DFT results

PET-OMat-S (machine-learned potential) run on MoW2O9 (P4/mmm) finished: lowest optical phonon at the zone centre (negative if imaginary) = -319.1 cm⁻¹